First-principles data

Formula	Symmetry	Theory	Result
HgMnBr3	No. 12	r2SCAN+U+rVV10 shifted to the HSE06 gap	n at 589 nm along the indicatrix axis 26° from the crystallographic c axis 2.08; b-axis refractive index at 589 nm 2.14; refractive index at 589 nm for light polarized at 20° to a 2.58
HgMn5Br12	No. 12	r2SCAN+U+rVV10 shifted to the HSE06 gap	index of refraction at 589 nm for light polarized perpendicular to the ab-plane 2.02; real part of the refractive index for E ∥ a at 589 nm 2.07; b-axis refractive index at 589 nm 2.07
SrNi4O8	No. 166	r2SCAN+U shifted to the HSE06 gap	RI at 589 nm (polarization ⊥ c) 2.94; refractive index for 589 nm light polarised parallel to the c-axis 2.27
Ac2CrO6	C2/c	r2SCAN shifted to the HSE06 gap	refractive index for 589 nm light polarised parallel to the c-axis 2.21; b-axis refractive index at 589 nm 2.23; RI (589 nm, ⊥ bc plane) 2.26
Ba2SiTe2S2	P21/m	r2SCAN+rVV10 shifted to the HSE06 gap	b-axis refractive index at 589 nm 2.46; refractive index at 589 nm nearly parallel to a* 2.51; n at 589 nm along the indicatrix axis 3° from the crystallographic c axis 2.69
SrInNbO5	C2/c	r2SCAN shifted to the HSE06 gap	b-axis refractive index at 589 nm 2.03; refractive index at 589 nm nearly parallel to a* 2.05; n at 589 nm along the indicatrix axis 6° from the crystallographic c axis 2.09
C16H8O10Sc2	No. 98	r2SCAN+rVV10 shifted to the HSE06 gap	RI at 589 nm (polarization ⊥ c) 1.46; refractive index for 589 nm light polarised parallel to the c-axis 1.63
BaZnAs2O7	No. 14	r2SCAN shifted to the HSE06 gap	RI at 589 nm (close to the ab-plane normal) 1.75; b-axis refractive index at 589 nm 1.76; refractive index at 589 nm for light polarized at 8° to a 1.77
Cs2Rb5O2Cl3	No. 139	r2SCAN+rVV10 shifted to the HSE06 gap	RI at 589 nm (polarization ⊥ c) 1.65; refractive index for 589 nm light polarised parallel to the c-axis 1.76
FeSeO4	Pmn21	r2SCAN+U shifted to the HSE06 gap	real part of the refractive index for E ∥ a at 589 nm 1.86; b-axis refractive index at 589 nm 1.96; refractive index for 589 nm light polarised parallel to the c-axis 1.95
BaCo2F6	P-31m	r2SCAN+U shifted to the HSE06 gap	RI at 589 nm (polarization ⊥ c) 1.50; refractive index for 589 nm light polarised parallel to the c-axis 1.49
Na4MnGe2Se6	No. 5	r2SCAN shifted to the HSE06 gap	refractive index at 589 nm for light polarized at 41° to a 2.41; n at 589 nm along the indicatrix axis 25° from the crystallographic c axis 2.48; b-axis refractive index at 589 nm 2.57